Relaxed structures from a DFT study of the reaction PH2C(CH3)3(g) → PH2* + C(CH3)3* (dissociative adsorption) at the two atoms of one dimer (bare Si and bare Si) on otherwise Cl-covered Si(001)-2×1

They can include metastable forms and reference structures, such as a clean host or a free molecule. Learned potentials proposed many of the starting structures, and made any amorphous part.

A slab (C4Cl14H43PSi112), relaxed in r2SCAN+rVV10 with the first 64 atoms held:
174
Lattice="15.3748 0 0 0 15.3748 0 0 0 27.5" pbc="T T F"
H 1.922 0.789 6
H 5.766 0.789 6
H 9.609 0.789 6
H 13.453 0.789 6
H 1.922 3.055 6
H 5.766 3.055 6
H 9.609 3.055 6
H 13.453 3.055 6
H 1.922 4.633 6
H 5.766 4.633 6
H 9.609 4.633 6
H 13.453 4.633 6
H 1.922 6.899 6
H 5.766 6.899 6
H 9.609 6.899 6
H 13.453 6.899 6
H 1.922 8.476 6
H 5.766 8.476 6
H 9.609 8.476 6
H 13.453 8.476 6
H 1.922 10.742 6
H 5.766 10.742 6
H 9.609 10.742 6
H 13.453 10.742 6
H 1.922 12.32 6
H 5.766 12.32 6
H 9.609 12.32 6
H 13.453 12.32 6
H 1.922 14.586 6
H 5.766 14.586 6
H 9.609 14.586 6
H 13.453 14.586 6
Si 1.922 1.922 6.968
Si 5.766 1.922 6.968
Si 9.609 1.922 6.968
Si 13.453 1.922 6.968
Si 1.922 5.766 6.968
Si 5.766 5.766 6.968
Si 9.609 5.766 6.968
Si 13.453 5.766 6.968
Si 1.922 9.609 6.968
Si 5.766 9.609 6.968
Si 9.609 9.609 6.968
Si 13.453 9.609 6.968
Si 1.922 13.453 6.968
Si 5.766 13.453 6.968
Si 9.609 13.453 6.968
Si 13.453 13.453 6.968
Si 0 1.922 8.327
Si 3.844 1.922 8.327
Si 7.687 1.922 8.327
Si 11.531 1.922 8.327
Si 0 5.766 8.327
Si 3.844 5.766 8.327
Si 7.687 5.766 8.327
Si 11.531 5.766 8.327
Si 0 9.609 8.327
Si 3.844 9.609 8.327
Si 7.687 9.609 8.327
Si 11.531 9.609 8.327
Si 0 13.453 8.327
Si 3.844 13.453 8.327
Si 7.687 13.453 8.327
Si 11.531 13.453 8.327
Si 3.873 0 9.679
Si 7.662 0 9.681
Si 11.574 0 9.674
Si 15.347 0.001 9.684
Si 3.876 3.846 9.685
Si 7.659 3.842 9.681
Si 11.564 3.844 9.682
Si 15.337 3.845 9.686
Si 3.875 7.688 9.687
Si 7.663 7.688 9.686
Si 11.554 7.689 9.692
Si 15.335 7.687 9.684
Si 3.876 11.528 9.687
Si 7.658 11.532 9.682
Si 11.557 11.529 9.686
Si 15.337 11.53 9.686
Si 9.626 0 10.946
Si 1.925 -0.001 10.964
Si 1.92 3.843 10.96
Si 9.611 3.846 10.957
Si 1.917 7.687 10.958
Si 9.602 7.69 10.984
Si 1.919 11.531 10.961
Si 9.603 11.52 10.967
Si 5.765 -0.001 11.107
Si 13.458 0.002 11.118
Si 5.771 3.85 11.118
Si 13.447 3.854 11.128
Si 5.771 7.69 11.12
Si 13.449 7.687 11.127
Si 5.771 11.523 11.122
Si 13.445 11.521 11.127
Si 1.926 1.923 12.286
Si 9.634 1.918 12.265
Si 1.913 5.766 12.281
Si 9.636 5.754 12.292
Si 1.911 9.608 12.282
Si 9.619 9.613 12.317
Si 1.926 13.451 12.287
Si 9.631 13.458 12.263
Si 5.763 1.92 12.5
Si 13.453 1.925 12.514
Si 5.781 5.774 12.522
Si 13.415 5.771 12.535
Si 5.781 9.602 12.532
Si 13.417 9.603 12.533
Si 5.767 13.454 12.504
Si 13.456 13.453 12.51
Si 7.791 1.907 13.716
Si 7.796 13.469 13.723
Si 0.094 1.922 13.763
Si 3.757 1.922 13.767
Si 11.445 1.935 13.775
Si 0.077 5.766 13.758
Si 3.752 5.763 13.752
Si 7.805 5.776 13.772
Si 11.412 5.872 13.814
Si 11.416 9.509 13.814
Si 0.077 9.609 13.76
Si 3.748 9.61 13.754
Si 7.786 9.611 13.821
Si 0.094 13.452 13.765
Si 3.758 13.453 13.767
Si 11.447 13.45 13.763
Si 8.411 3.812 14.926
Si 3.117 7.685 14.95
Si 8.631 7.694 14.924
Si 10.856 11.501 14.948
Si 8.437 11.574 14.944
Si 0.714 0 14.976
Si 3.133 0 14.978
Si 8.407 0.003 14.956
Si 10.824 0.002 14.972
Si 0.709 3.848 14.972
Si 3.128 3.848 14.97
Si 10.829 3.887 14.955
Si 0.7 7.687 14.97
Si 0.712 11.527 14.976
Si 3.131 11.527 14.971
Si 11.023 7.693 15.31
Cl 0.011 0 16.914
Cl 3.831 0 16.918
Cl 7.679 0.006 16.885
Cl 11.509 0.005 16.917
Cl 7.641 3.623 16.855
Cl 0.006 3.843 16.911
Cl 3.836 3.867 16.913
Cl 11.434 3.9 16.94
Cl 0.006 7.685 16.914
Cl 3.848 7.682 16.897
Cl 0.022 11.531 16.919
Cl 3.851 11.508 16.91
Cl 11.523 11.529 16.91
Cl 7.719 11.763 16.882
P 7.911 7.134 17.041
H 6.63 6.544 17.061
H 8.745 6.031 17.292
H 6.553 9.573 17.828
H 9.268 9.696 17.787
H 10.167 8.351 18.496
C 8 8.118 18.608
C 9.271 8.966 18.594
C 6.731 8.966 18.715
H 5.855 8.339 18.886
H 9.333 9.516 19.537
H 6.835 9.646 19.564
H 7.188 6.42 19.732
H 8.961 6.5 19.723
C 8.047 7.095 19.749
H 8.023 7.64 20.696

A slab (C4Cl14H43PSi112), relaxed in r2SCAN+rVV10 with the first 64 atoms held:
174
Lattice="15.3748 0 0 0 15.3748 0 0 0 27.5" pbc="T T F"
H 1.922 0.789 6
H 5.766 0.789 6
H 9.609 0.789 6
H 13.453 0.789 6
H 1.922 3.055 6
H 5.766 3.055 6
H 9.609 3.055 6
H 13.453 3.055 6
H 1.922 4.633 6
H 5.766 4.633 6
H 9.609 4.633 6
H 13.453 4.633 6
H 1.922 6.899 6
H 5.766 6.899 6
H 9.609 6.899 6
H 13.453 6.899 6
H 1.922 8.476 6
H 5.766 8.476 6
H 9.609 8.476 6
H 13.453 8.476 6
H 1.922 10.742 6
H 5.766 10.742 6
H 9.609 10.742 6
H 13.453 10.742 6
H 1.922 12.32 6
H 5.766 12.32 6
H 9.609 12.32 6
H 13.453 12.32 6
H 1.922 14.586 6
H 5.766 14.586 6
H 9.609 14.586 6
H 13.453 14.586 6
Si 1.922 1.922 6.968
Si 5.766 1.922 6.968
Si 9.609 1.922 6.968
Si 13.453 1.922 6.968
Si 1.922 5.766 6.968
Si 5.766 5.766 6.968
Si 9.609 5.766 6.968
Si 13.453 5.766 6.968
Si 1.922 9.609 6.968
Si 5.766 9.609 6.968
Si 9.609 9.609 6.968
Si 13.453 9.609 6.968
Si 1.922 13.453 6.968
Si 5.766 13.453 6.968
Si 9.609 13.453 6.968
Si 13.453 13.453 6.968
Si 0 1.922 8.327
Si 3.844 1.922 8.327
Si 7.687 1.922 8.327
Si 11.531 1.922 8.327
Si 0 5.766 8.327
Si 3.844 5.766 8.327
Si 7.687 5.766 8.327
Si 11.531 5.766 8.327
Si 0 9.609 8.327
Si 3.844 9.609 8.327
Si 7.687 9.609 8.327
Si 11.531 9.609 8.327
Si 0 13.453 8.327
Si 3.844 13.453 8.327
Si 7.687 13.453 8.327
Si 11.531 13.453 8.327
Si 3.878 0 9.683
Si 7.663 0 9.683
Si 11.57 0 9.678
Si 15.35 0 9.681
Si 3.881 3.846 9.688
Si 7.654 3.843 9.684
Si 11.554 3.843 9.682
Si 15.34 3.844 9.683
Si 3.879 7.687 9.69
Si 7.659 7.687 9.686
Si 11.554 7.687 9.688
Si 15.341 7.687 9.68
Si 3.881 11.528 9.688
Si 7.654 11.532 9.684
Si 11.554 11.532 9.682
Si 15.34 11.531 9.683
Si 1.927 0 10.964
Si 9.621 0 10.957
Si 1.923 3.843 10.958
Si 9.602 3.849 10.965
Si 1.92 7.687 10.959
Si 9.6 7.687 10.978
Si 1.923 11.533 10.958
Si 9.602 11.525 10.965
Si 5.77 0 11.117
Si 13.46 0 11.112
Si 13.444 3.844 11.112
Si 5.772 3.856 11.133
Si 5.773 7.687 11.13
Si 13.452 7.687 11.112
Si 5.772 11.518 11.133
Si 13.444 11.531 11.112
Si 1.927 1.923 12.285
Si 9.627 1.92 12.275
Si 1.915 5.763 12.28
Si 9.617 5.763 12.3
Si 1.915 9.612 12.279
Si 9.617 9.611 12.3
Si 1.927 13.452 12.285
Si 9.627 13.454 12.275
Si 5.772 1.923 12.514
Si 13.459 1.921 12.505
Si 5.781 5.781 12.55
Si 13.416 5.762 12.503
Si 5.781 9.594 12.55
Si 13.416 9.613 12.502
Si 5.772 13.451 12.514
Si 13.458 13.454 12.505
Si 7.796 1.913 13.748
Si 0.062 5.75 13.733
Si 0.062 9.625 13.732
Si 7.796 13.461 13.749
Si 0.095 1.922 13.762
Si 3.757 1.923 13.768
Si 11.454 1.926 13.765
Si 3.741 5.773 13.772
Si 7.804 5.777 13.822
Si 11.424 5.862 13.782
Si 11.424 9.513 13.781
Si 3.74 9.603 13.771
Si 7.805 9.597 13.821
Si 11.454 13.449 13.765
Si 0.095 13.453 13.762
Si 3.757 13.452 13.767
Si 8.458 3.82 14.947
Si 10.871 3.884 14.936
Si 0.628 7.687 14.923
Si 8.656 7.687 14.947
Si 10.871 11.491 14.936
Si 8.458 11.553 14.947
Si 0.714 0 14.974
Si 3.132 0 14.978
Si 8.416 0 14.971
Si 10.834 0 14.975
Si 0.706 3.849 14.972
Si 3.126 3.847 14.974
Si 3.032 7.688 14.953
Si 0.706 11.526 14.972
Si 3.126 11.529 14.973
Si 11.071 7.688 15.259
Cl 15.253 7.687 16.845
Cl 0.011 -0.001 16.913
Cl 3.831 0 16.918
Cl 11.526 0 16.918
Cl 7.811 3.729 16.917
Cl 0.012 3.851 16.913
Cl 3.849 3.856 16.912
Cl 11.522 3.904 16.904
Cl 0.012 11.523 16.913
Cl 3.851 11.522 16.911
Cl 11.524 11.471 16.903
Cl 7.809 11.637 16.917
Cl 7.696 15.373 16.905
Cl 3.521 7.693 16.964
P 8.479 7.683 17.277
H 5.893 6.293 17.4
H 5.901 9.091 17.417
H 9.292 6.591 17.636
H 9.291 8.774 17.642
C 6.293 6.416 18.406
C 6.302 8.954 18.421
C 7.134 7.681 18.56
H 6.871 5.528 18.656
H 6.888 9.835 18.68
H 5.443 6.474 19.091
H 5.454 8.895 19.107
C 7.853 7.67 19.915
H 8.468 6.778 20.044
H 8.478 8.554 20.054
H 7.095 7.67 20.703

A slab (C4Cl14H43PSi112), relaxed in r2SCAN+rVV10 with the first 64 atoms held:
174
Lattice="15.3748 0 0 0 15.3748 0 0 0 27.5" pbc="T T F"
H 1.922 0.789 6
H 5.766 0.789 6
H 9.609 0.789 6
H 13.453 0.789 6
H 1.922 3.055 6
H 5.766 3.055 6
H 9.609 3.055 6
H 13.453 3.055 6
H 1.922 4.633 6
H 5.766 4.633 6
H 9.609 4.633 6
H 13.453 4.633 6
H 1.922 6.899 6
H 5.766 6.899 6
H 9.609 6.899 6
H 13.453 6.899 6
H 1.922 8.476 6
H 5.766 8.476 6
H 9.609 8.476 6
H 13.453 8.476 6
H 1.922 10.742 6
H 5.766 10.742 6
H 9.609 10.742 6
H 13.453 10.742 6
H 1.922 12.32 6
H 5.766 12.32 6
H 9.609 12.32 6
H 13.453 12.32 6
H 1.922 14.586 6
H 5.766 14.586 6
H 9.609 14.586 6
H 13.453 14.586 6
Si 1.922 1.922 6.968
Si 5.766 1.922 6.968
Si 9.609 1.922 6.968
Si 13.453 1.922 6.968
Si 1.922 5.766 6.968
Si 5.766 5.766 6.968
Si 9.609 5.766 6.968
Si 13.453 5.766 6.968
Si 1.922 9.609 6.968
Si 5.766 9.609 6.968
Si 9.609 9.609 6.968
Si 13.453 9.609 6.968
Si 1.922 13.453 6.968
Si 5.766 13.453 6.968
Si 9.609 13.453 6.968
Si 13.453 13.453 6.968
Si 0 1.922 8.327
Si 3.844 1.922 8.327
Si 7.687 1.922 8.327
Si 11.531 1.922 8.327
Si 0 5.766 8.327
Si 3.844 5.766 8.327
Si 7.687 5.766 8.327
Si 11.531 5.766 8.327
Si 0 9.609 8.327
Si 3.844 9.609 8.327
Si 7.687 9.609 8.327
Si 11.531 9.609 8.327
Si 0 13.453 8.327
Si 3.844 13.453 8.327
Si 7.687 13.453 8.327
Si 11.531 13.453 8.327
Si 3.872 0 9.678
Si 7.657 0.001 9.677
Si 11.576 -0.001 9.67
Si 15.35 0.001 9.681
Si 3.881 3.846 9.686
Si 7.658 3.846 9.688
Si 11.565 3.843 9.677
Si 15.351 3.846 9.688
Si 3.88 7.688 9.693
Si 7.654 7.686 9.691
Si 11.548 7.689 9.692
Si 15.343 7.687 9.686
Si 3.874 11.527 9.688
Si 7.649 11.531 9.683
Si 11.55 11.528 9.684
Si 15.339 11.531 9.682
Si 9.624 15.371 10.931
Si 1.925 0.003 10.965
Si 9.619 3.847 10.957
Si 1.933 3.852 10.97
Si 1.922 7.688 10.968
Si 9.596 7.687 10.987
Si 1.916 11.533 10.962
Si 9.595 11.518 10.965
Si 5.761 0.001 11.106
Si 13.461 -0.001 11.112
Si 13.451 3.842 11.113
Si 5.768 3.86 11.13
Si 5.77 7.685 11.14
Si 13.448 7.688 11.116
Si 5.765 11.516 11.13
Si 13.444 11.532 11.112
Si 9.634 1.909 12.249
Si 1.932 1.927 12.288
Si 1.941 5.772 12.302
Si 9.618 5.751 12.3
Si 1.906 9.614 12.288
Si 9.561 9.613 12.316
Si 1.921 13.455 12.285
Si 9.62 13.459 12.251
Si 5.763 1.922 12.5
Si 13.462 1.918 12.506
Si 13.439 5.762 12.508
Si 13.426 9.614 12.508
Si 5.76 13.454 12.499
Si 13.456 13.454 12.508
Si 5.787 5.772 12.558
Si 5.78 9.601 12.555
Si 7.798 1.893 13.701
Si 0.08 5.749 13.743
Si 7.788 13.458 13.711
Si 11.438 13.461 13.746
Si 0.098 1.921 13.762
Si 3.759 1.929 13.774
Si 11.449 1.913 13.75
Si 3.76 5.789 13.816
Si 7.819 5.769 13.807
Si 11.441 5.795 13.784
Si 0.062 9.621 13.759
Si 3.738 9.618 13.767
Si 11.407 9.601 13.753
Si 0.091 13.453 13.767
Si 3.752 13.46 13.763
Si 7.774 9.567 13.871
Si 8.427 3.776 14.938
Si 0.659 7.678 14.938
Si 10.817 11.54 14.948
Si 8.395 15.364 14.946
Si 0.713 0.001 14.977
Si 3.132 0.005 14.98
Si 10.812 -0.001 14.967
Si 0.708 3.843 14.978
Si 10.839 3.84 14.952
Si 3.129 3.85 14.992
Si 3.052 7.727 14.991
Si 10.849 7.713 15.043
Si 0.708 11.53 14.983
Si 3.129 11.542 14.978
Si 8.402 11.572 14.961
Si 8.436 7.644 15.118
H 5.731 7.133 15.978
H 6.549 5.599 16.297
H 12.953 8.58 16.563
C 6.391 6.608 16.672
Cl 3.823 0.004 16.921
Cl 11.506 0 16.907
Cl 7.762 3.438 16.871
Cl 11.519 3.823 16.908
Cl 15.365 3.837 16.91
Cl 3.821 3.855 16.936
C 7.691 7.382 16.876
Cl 0.04 7.607 16.906
Cl 0.002 11.51 16.92
Cl 3.863 11.568 16.905
Cl 11.517 11.57 16.892
Cl 7.756 11.896 16.895
Cl 0.007 15.373 16.912
Cl 7.649 15.365 16.863
Cl 3.432 7.913 17.014
H 6.637 9.293 17.004
P 11.767 8.021 17.099
H 9.143 5.754 17.243
H 12.299 6.708 17.195
H 5.856 6.518 17.623
C 7.371 8.706 17.562
H 8.263 9.316 17.706
C 8.666 6.592 17.755
H 9.449 7.242 18.146
H 8.125 6.171 18.609
H 6.943 8.503 18.55

A slab (C4Cl14H43PSi112), relaxed in r2SCAN+rVV10 with the first 64 atoms held:
174
Lattice="15.3748 0 0 0 15.3748 0 0 0 27.5" pbc="T T F"
H 1.922 0.789 6
H 5.766 0.789 6
H 9.609 0.789 6
H 13.453 0.789 6
H 1.922 3.055 6
H 5.766 3.055 6
H 9.609 3.055 6
H 13.453 3.055 6
H 1.922 4.633 6
H 5.766 4.633 6
H 9.609 4.633 6
H 13.453 4.633 6
H 1.922 6.899 6
H 5.766 6.899 6
H 9.609 6.899 6
H 13.453 6.899 6
H 1.922 8.476 6
H 5.766 8.476 6
H 9.609 8.476 6
H 13.453 8.476 6
H 1.922 10.742 6
H 5.766 10.742 6
H 9.609 10.742 6
H 13.453 10.742 6
H 1.922 12.32 6
H 5.766 12.32 6
H 9.609 12.32 6
H 13.453 12.32 6
H 1.922 14.586 6
H 5.766 14.586 6
H 9.609 14.586 6
H 13.453 14.586 6
Si 1.922 1.922 6.968
Si 5.766 1.922 6.968
Si 9.609 1.922 6.968
Si 13.453 1.922 6.968
Si 1.922 5.766 6.968
Si 5.766 5.766 6.968
Si 9.609 5.766 6.968
Si 13.453 5.766 6.968
Si 1.922 9.609 6.968
Si 5.766 9.609 6.968
Si 9.609 9.609 6.968
Si 13.453 9.609 6.968
Si 1.922 13.453 6.968
Si 5.766 13.453 6.968
Si 9.609 13.453 6.968
Si 13.453 13.453 6.968
Si 0 1.922 8.327
Si 3.844 1.922 8.327
Si 7.687 1.922 8.327
Si 11.531 1.922 8.327
Si 0 5.766 8.327
Si 3.844 5.766 8.327
Si 7.687 5.766 8.327
Si 11.531 5.766 8.327
Si 0 9.609 8.327
Si 3.844 9.609 8.327
Si 7.687 9.609 8.327
Si 11.531 9.609 8.327
Si 0 13.453 8.327
Si 3.844 13.453 8.327
Si 7.687 13.453 8.327
Si 11.531 13.453 8.327
Si 3.874 0 9.682
Si 7.66 0 9.682
Si 11.567 0 9.679
Si 15.345 0 9.684
Si 3.876 3.846 9.687
Si 7.658 3.843 9.682
Si 11.561 3.843 9.683
Si 15.338 3.845 9.687
Si 3.875 7.687 9.685
Si 7.664 7.687 9.685
Si 11.562 7.687 9.686
Si 15.338 7.687 9.685
Si 3.877 11.529 9.687
Si 7.657 11.532 9.682
Si 11.561 11.531 9.683
Si 15.338 11.53 9.687
Si 1.923 0 10.964
Si 9.617 0 10.957
Si 1.921 3.844 10.962
Si 9.608 3.846 10.96
Si 1.919 7.687 10.96
Si 9.611 7.687 10.97
Si 1.921 11.531 10.962
Si 9.608 11.529 10.96
Si 5.765 0 11.113
Si 13.454 0 11.119
Si 5.771 3.85 11.122
Si 13.446 3.854 11.127
Si 5.77 7.687 11.116
Si 13.451 7.687 11.126
Si 5.771 11.524 11.123
Si 13.446 11.522 11.127
Si 1.923 1.923 12.286
Si 9.621 1.92 12.274
Si 1.916 5.767 12.285
Si 9.64 5.76 12.287
Si 1.916 9.608 12.285
Si 9.639 9.614 12.286
Si 1.923 13.452 12.287
Si 9.621 13.454 12.274
Si 5.766 1.922 12.509
Si 13.451 1.924 12.513
Si 5.782 5.777 12.525
Si 13.416 5.772 12.533
Si 5.782 9.598 12.525
Si 13.417 9.603 12.532
Si 5.766 13.453 12.509
Si 13.451 13.451 12.512
Si 7.787 1.915 13.744
Si 7.787 13.459 13.744
Si 0.091 1.922 13.764
Si 3.755 1.922 13.767
Si 11.441 1.932 13.769
Si 0.077 5.765 13.757
Si 3.754 5.766 13.761
Si 7.812 5.784 13.767
Si 11.413 5.87 13.812
Si 11.413 9.507 13.81
Si 0.077 9.609 13.757
Si 3.754 9.609 13.761
Si 7.812 9.59 13.768
Si 11.441 13.444 13.769
Si 0.091 13.452 13.765
Si 3.755 13.453 13.767
Si 8.419 3.838 14.935
Si 8.633 7.687 14.93
Si 8.419 11.536 14.935
Si 0.712 0 14.977
Si 3.13 0 14.978
Si 8.408 0 14.967
Si 10.825 0 14.973
Si 0.708 3.848 14.973
Si 3.127 3.846 14.972
Si 10.84 3.882 14.954
Si 0.694 7.687 14.969
Si 3.11 7.687 14.96
Si 0.708 11.527 14.973
Si 3.127 11.528 14.972
Si 10.84 11.494 14.953
Si 11.031 7.69 15.309
Cl 0.011 0 16.915
Cl 3.833 0.001 16.918
Cl 7.695 -0.001 16.904
Cl 11.518 0 16.916
Cl 0.013 3.844 16.915
Cl 7.634 3.785 16.865
Cl 3.831 3.861 16.917
Cl 11.501 3.854 16.918
Cl 3.803 7.687 16.924
Cl 15.366 7.687 16.909
Cl 0.013 11.529 16.915
Cl 3.83 11.515 16.917
Cl 11.499 11.517 16.918
Cl 7.638 11.583 16.865
P 7.56 7.675 16.985
H 6.677 6.583 17.068
H 6.678 8.767 17.086
H 10.136 6.437 17.842
H 10.064 9.004 17.872
H 8.829 5.502 18.592
C 9.394 6.432 18.643
C 8.494 7.666 18.587
C 9.332 8.94 18.68
H 8.719 9.84 18.67
H 9.935 6.451 19.592
H 6.832 6.715 19.644
H 9.885 8.914 19.623
C 7.437 7.622 19.695
H 6.774 8.489 19.663
H 7.951 7.629 20.659

A slab (C4Cl14H43PSi112), relaxed in r2SCAN+rVV10 with the first 64 atoms held:
174
Lattice="15.3748 0 0 0 15.3748 0 0 0 27.5" pbc="T T F"
H 1.922 0.789 6
H 5.766 0.789 6
H 9.609 0.789 6
H 13.453 0.789 6
H 1.922 3.055 6
H 5.766 3.055 6
H 9.609 3.055 6
H 13.453 3.055 6
H 1.922 4.633 6
H 5.766 4.633 6
H 9.609 4.633 6
H 13.453 4.633 6
H 1.922 6.899 6
H 5.766 6.899 6
H 9.609 6.899 6
H 13.453 6.899 6
H 1.922 8.476 6
H 5.766 8.476 6
H 9.609 8.476 6
H 13.453 8.476 6
H 1.922 10.742 6
H 5.766 10.742 6
H 9.609 10.742 6
H 13.453 10.742 6
H 1.922 12.32 6
H 5.766 12.32 6
H 9.609 12.32 6
H 13.453 12.32 6
H 1.922 14.586 6
H 5.766 14.586 6
H 9.609 14.586 6
H 13.453 14.586 6
Si 1.922 1.922 6.968
Si 5.766 1.922 6.968
Si 9.609 1.922 6.968
Si 13.453 1.922 6.968
Si 1.922 5.766 6.968
Si 5.766 5.766 6.968
Si 9.609 5.766 6.968
Si 13.453 5.766 6.968
Si 1.922 9.609 6.968
Si 5.766 9.609 6.968
Si 9.609 9.609 6.968
Si 13.453 9.609 6.968
Si 1.922 13.453 6.968
Si 5.766 13.453 6.968
Si 9.609 13.453 6.968
Si 13.453 13.453 6.968
Si 0 1.922 8.327
Si 3.844 1.922 8.327
Si 7.687 1.922 8.327
Si 11.531 1.922 8.327
Si 0 5.766 8.327
Si 3.844 5.766 8.327
Si 7.687 5.766 8.327
Si 11.531 5.766 8.327
Si 0 9.609 8.327
Si 3.844 9.609 8.327
Si 7.687 9.609 8.327
Si 11.531 9.609 8.327
Si 0 13.453 8.327
Si 3.844 13.453 8.327
Si 7.687 13.453 8.327
Si 11.531 13.453 8.327
Si 3.874 0 9.682
Si 7.66 0 9.682
Si 11.567 0 9.679
Si 15.345 0 9.684
Si 3.876 3.846 9.686
Si 7.657 3.843 9.682
Si 11.561 3.843 9.683
Si 15.337 3.845 9.687
Si 3.874 7.687 9.685
Si 7.663 7.687 9.684
Si 11.562 7.687 9.685
Si 15.338 7.687 9.685
Si 3.876 11.529 9.687
Si 7.657 11.532 9.682
Si 11.561 11.532 9.683
Si 15.338 11.53 9.687
Si 1.923 0 10.964
Si 9.617 0 10.957
Si 1.92 3.844 10.962
Si 9.608 3.846 10.96
Si 1.919 7.687 10.96
Si 9.611 7.687 10.969
Si 1.921 11.53 10.962
Si 9.608 11.529 10.959
Si 5.765 0 11.113
Si 13.454 0.001 11.119
Si 5.771 3.85 11.122
Si 13.445 3.854 11.127
Si 5.769 7.688 11.115
Si 13.451 7.687 11.126
Si 5.771 11.525 11.123
Si 13.446 11.522 11.126
Si 1.923 1.923 12.286
Si 9.621 1.921 12.274
Si 1.916 5.767 12.285
Si 9.64 5.761 12.286
Si 1.916 9.607 12.285
Si 9.639 9.614 12.285
Si 1.923 13.451 12.286
Si 9.621 13.454 12.275
Si 5.766 1.922 12.509
Si 13.45 1.925 12.513
Si 5.781 5.777 12.524
Si 13.415 5.772 12.534
Si 5.782 9.598 12.525
Si 13.417 9.604 12.531
Si 5.767 13.453 12.509
Si 13.451 13.451 12.512
Si 7.787 1.915 13.744
Si 7.787 13.459 13.745
Si 0.091 1.923 13.765
Si 3.754 1.922 13.766
Si 11.44 1.933 13.77
Si 0.076 5.766 13.757
Si 3.753 5.766 13.761
Si 7.811 5.784 13.765
Si 11.411 5.872 13.814
Si 11.414 9.508 13.808
Si 0.077 9.61 13.757
Si 3.754 9.609 13.761
Si 7.812 9.59 13.766
Si 11.442 13.445 13.769
Si 0.091 13.453 13.765
Si 3.755 13.453 13.766
Si 8.417 3.838 14.934
Si 8.632 7.688 14.927
Si 8.42 11.535 14.935
Si 0.712 0 14.977
Si 3.131 0 14.978
Si 8.408 0 14.968
Si 10.826 0.001 14.973
Si 0.707 3.848 14.973
Si 3.127 3.847 14.973
Si 10.839 3.884 14.955
Si 0.692 7.687 14.969
Si 3.109 7.688 14.961
Si 0.708 11.527 14.973
Si 3.128 11.529 14.972
Si 10.841 11.495 14.951
Si 11.03 7.695 15.31
Cl 0.013 0 16.917
Cl 3.836 0.001 16.916
Cl 7.697 -0.002 16.905
Cl 11.518 0 16.916
Cl 0.013 3.845 16.915
Cl 7.625 3.785 16.861
Cl 3.828 3.86 16.918
Cl 11.499 3.854 16.92
Cl 3.798 7.687 16.926
Cl 15.363 7.687 16.908
Cl 0.014 11.529 16.915
Cl 3.834 11.515 16.915
Cl 11.499 11.516 16.917
Cl 7.645 11.577 16.868
P 7.559 7.668 16.983
H 6.68 6.573 17.062
H 6.672 8.756 17.089
H 10.166 6.468 17.828
H 10.033 9.033 17.881
H 8.866 5.493 18.538
C 9.415 6.43 18.619
C 8.496 7.649 18.584
C 9.314 8.934 18.697
H 8.686 9.824 18.72
H 9.944 6.432 19.575
H 6.861 6.646 19.635
H 9.882 8.892 19.63
C 7.439 7.57 19.691
H 6.752 8.418 19.665
H 7.954 7.586 20.656
